## Sc5In2N7 in C2/m, C2/m order with 33% unlike pairs
PET-OMat-S (machine-learned potential) results
energy relative to the C2/m ordering with 38% unlike pairs: 2.171 meV/atom